According to r²SCAN, an O atom (bonded to 2 In and 1 Ga at 1.84 to 2.11 Å) in amorphous InGaZnO4 (defect-free quenched configuration #4) (remark: such values missed their lab check; a learned potential made the glass) has a ¹⁷O quadrupole coupling C_Q (eQV_zz/h) of 5.46 MHz and a quadrupolar asymmetry parameter ηQ of 0.25.